Within HSE06 on r2SCAN geometries, a Zn atom (bonded to 4 O; 3.95 Å from the defect) at an O vacancy (charge 0; the missing O was bonded to 2 In, 1 Ga and 1 Zn; nearest metals Ga at 1.5 Å, Zn at 1.8 Å, In at 2.0 Å, In at 2.5 Å and Zn at 3.3 Å) in amorphous InGaZnO4 (cooled at 3 K/ps) (remark: such values missed their lab check; a learned potential made the glass) is found to have a quadrupole coupling C_Q of ⁶⁷Zn of -17.5 MHz.